Computed values

| compound | case | theory | Ga-C distance (bond that the reaction breaks) [Å] | Ga-C Mayer bond order (bond that the reaction breaks) | H-O distance (bond that the reaction breaks) [Å] | H-O Mayer bond order (bond that the reaction breaks) | Ga-O distance (bond that the reaction forms) [Å] | Ga-O Mayer bond order (bond that the reaction forms) |
|---|---|---|---|---|---|---|---|---|
| gas-phase adduct of Ga(CH3)2(OH) with H2O preceding protonolysis to Ga(CH3)(OH)2 and CH4 | singlet spin state | ωB97X-D3(BJ) | 1.96 | 1.05 | 0.97 | 0.96 | 2.21 | 0.33 |